First-principles data

Q: What does SOGGA give for tetragonal In<sub>4</sub>PSb<sub>3</sub> (I-42m)?
A: The shear modulus (VRH average) is 22.58 GPa, the polycrystalline Young's modulus (Hill) is 58.76 GPa, the C<sub>11</sub> is 69.52 GPa, the C<sub>12</sub> is 39.06 GPa, the C<sub>13</sub> is 39.27 GPa and the C<sub>33</sub> is 68.57 GPa.

Q: What does SevenNet-l3i5 (machine-learned potential) give for trigonal IrLaSbO<sub>6</sub> (P312)?
A: The shear modulus (VRH average) is 42.24 GPa, the polycrystalline Young's modulus (Hill) is 115.1 GPa, the C<sub>11</sub> is 213.0 GPa, the C<sub>12</sub> is 130.8 GPa, the C<sub>13</sub> is 106.4 GPa and the C<sub>33</sub> is 165.7 GPa.

Q: What does PET-OMat-S (machine-learned potential) give for B3P2As (Pmm2)?
A: The shear modulus (VRH average) is 136.9 GPa, the polycrystalline Young's modulus (Hill) is 310.4 GPa, the Poisson's ratio ν<sub>H</sub> in the Hill approximation is 0.134, the Vickers hardness H<sub>V</sub> from an empirical formula is 20.67 GPa, the polycrystalline P-wave velocity is 9.281 km s⁻¹ and the polycrystalline transverse sound velocity is 6.035 km s⁻¹.

Q: What does PBEsol give for hexagonal Ga<sub>4</sub>SiC<sub>4</sub> (P6<sub>3</sub>mc) (same cell size and shape as Al<sub>4</sub>SiC<sub>4</sub>)?
A: The shear modulus (VRH average) is 127.6 GPa, the polycrystalline Young's modulus (Hill) is 316.6 GPa, the C<sub>11</sub> is 394.3 GPa, the C<sub>12</sub> is 139.1 GPa and the C<sub>13</sub> is 86.41 GPa.

Q: What does SevenNet-0 (machine-learned potential) give for tetragonal Mg<sub>5</sub>Cu (P4/mmm)?
A: The shear modulus (VRH average) is 13.28 GPa, the polycrystalline Young's modulus (Hill) is 36.33 GPa, the C<sub>11</sub> is 62.36 GPa, the C<sub>12</sub> is 37.87 GPa, the C<sub>13</sub> is 39.17 GPa and the C<sub>33</sub> is 54.70 GPa.

Task: estimate the PET-MAD-S 1.6 (machine-learned potential) result for triclinic C<sub>14</sub>H<sub>18</sub>Br<sub>2</sub>At<sub>2</sub>N<sub>2</sub> (P-1).
Answer: shear modulus (VRH average) 2.08 GPa, polycrystalline Young's modulus (Hill) 5.36 GPa, Poisson's ratio ν<sub>H</sub> in the Hill approximation 0.287, polycrystalline P-wave velocity 1.666 km s⁻¹, polycrystalline transverse sound velocity 0.910 km s⁻¹ and Debye temperature from elastic constants 126.0 K

Q: What does PBEsol give for orthorhombic WHfMn<sub>2</sub>O<sub>8</sub> (Cmmm)?
A: The shear modulus (VRH average) is 75.34 GPa, the polycrystalline Young's modulus (Hill) is 193.9 GPa, the maximum local spin moment is 3.575 μB, the Poisson's ratio ν<sub>H</sub> in the Hill approximation is 0.287, the polycrystalline P-wave velocity is 5.844 km s⁻¹ and the polycrystalline transverse sound velocity is 3.195 km s⁻¹.

Q: What does PBEsol give for hexagonal YKO<sub>2</sub> (P6<sub>3</sub>/mmc) (at 10 gigapascals)?
A: The shear modulus (VRH average) is 65.96 GPa, the polycrystalline Young's modulus (Hill) is 169.5 GPa, the C<sub>11</sub> is 251.5 GPa, the C<sub>12</sub> is 94.81 GPa and the C<sub>13</sub> is 74.73 GPa.